Simulation summary

La4MgMo2O12 (P-1, No. 2) by r2SCAN+U -> main component Vzz of the EFG tensor at Mg -0.76 ×10²¹ V/m², electric field gradient asymmetry η at the magnesium nucleus 0.69, magnitude of e²qQ/h at the Mg site 3.64 MHz, highest nuclear quadrupole resonance frequency of magnesium 1.01 MHz
Ruddlesden–Popper Sr3V2O7 by r2SCAN+U -> main component Vzz of the EFG tensor at V 6.31 ×10²¹ V/m², electric field gradient asymmetry η at the vanadium nucleus 0.00, magnitude of e²qQ/h at the V site 7.94 MHz, highest nuclear quadrupole resonance frequency of vanadium 1.70 MHz
Hf3NiC (Cmcm, No. 63) by r2SCAN -> main component Vzz of the EFG tensor at Ni 4.85 ×10²¹ V/m², electric field gradient asymmetry η at the nickel nucleus 0.86, magnitude of e²qQ/h at the Ni site 19.0 MHz, highest nuclear quadrupole resonance frequency of nickel 10.6 MHz, main component Vzz of the EFG tensor at C 0.51 ×10²¹ V/m², electric field gradient asymmetry η at the carbon nucleus 0.08
NbIrGa (P-62m, No. 189) by r2SCAN -> main component Vzz of the EFG tensor at Nb 6.88 ×10²¹ V/m², electric field gradient asymmetry η at the niobium nucleus 0.54, magnitude of e²qQ/h at the Nb site 53.2 MHz, highest nuclear quadrupole resonance frequency of niobium 8.66 MHz, main component Vzz of the EFG tensor at Ga 6.74 ×10²¹ V/m², electric field gradient asymmetry η at the gallium nucleus 0.26
Cs2BaPb2Se4 (C2/m, No. 12) by r2SCAN+rVV10 -> main component Vzz of the EFG tensor at Cs -5.13 ×10²¹ V/m², electric field gradient asymmetry η at the cesium nucleus 0.50, magnitude of e²qQ/h at the Cs site 0.425 MHz, highest nuclear quadrupole resonance frequency of cesium 0.089 MHz, main component Vzz of the EFG tensor at Ba -5.35 ×10²¹ V/m², electric field gradient asymmetry η at the barium nucleus 0.13
BaHf4N6 (Cmcm, No. 63) by r2SCAN -> main component Vzz of the EFG tensor at Ba -14.5 ×10²¹ V/m², electric field gradient asymmetry η at the barium nucleus 0.40, magnitude of e²qQ/h at the Ba site 83.0 MHz, highest nuclear quadrupole resonance frequency of barium 42.6 MHz
Nb3Mo2Pd (P4/mmm, No. 123) by r2SCAN -> main component Vzz of the EFG tensor at Mo 2.22 ×10²¹ V/m², electric field gradient asymmetry η at the molybdenum nucleus 0.00, magnitude of e²qQ/h at the Mo site 1.18 MHz, highest nuclear quadrupole resonance frequency of molybdenum 0.354 MHz, main component Vzz of the EFG tensor at Pd -5.27 ×10²¹ V/m², electric field gradient asymmetry η at the palladium nucleus 0.00
ZrTi2Cu (Immm, No. 71) by r2SCAN -> main component Vzz of the EFG tensor at Zr -4.97 ×10²¹ V/m², electric field gradient asymmetry η at the zirconium nucleus 0.87, magnitude of e²qQ/h at the Zr site 21.1 MHz, highest nuclear quadrupole resonance frequency of zirconium 5.71 MHz, main component Vzz of the EFG tensor at Ti 1.62 ×10²¹ V/m², electric field gradient asymmetry η at the titanium nucleus 0.96
Zn5Ga2 (I4/mmm) by r2SCAN -> main component Vzz of the EFG tensor at Ga 1.99 ×10²¹ V/m², electric field gradient asymmetry η at the gallium nucleus 0.00, magnitude of e²qQ/h at the Ga site 8.22 MHz, highest nuclear quadrupole resonance frequency of gallium 4.11 MHz
LiAlP4O12 (Pbcn, No. 60) by r2SCAN -> main component Vzz of the EFG tensor at Li -0.182 ×10²¹ V/m², electric field gradient asymmetry η at the lithium nucleus 0.86, magnitude of e²qQ/h at the Li site 0.176 MHz, highest nuclear quadrupole resonance frequency of lithium 0.098 MHz, main component Vzz of the EFG tensor at Al 0.58 ×10²¹ V/m², electric field gradient asymmetry η at the aluminum nucleus 0.47
Na4AgAt5 (R-3m) by r2SCAN+rVV10 -> main component Vzz of the EFG tensor at Ag 0.76 ×10²¹ V/m², electric field gradient asymmetry η at the silver nucleus 0.00
Cs2LiCeI6 (Fm-3m, No. 225) by r2SCAN+U -> main component Vzz of the EFG tensor at Cs 0.00 ×10²¹ V/m², main component Vzz of the EFG tensor at Li 0.00 ×10²¹ V/m², main component Vzz of the EFG tensor at Ce 0.00 ×10²¹ V/m², main component Vzz of the EFG tensor at I 12.4 ×10²¹ V/m², electric field gradient asymmetry η at the iodine nucleus 0.00, magnitude of e²qQ/h at the I site 206 MHz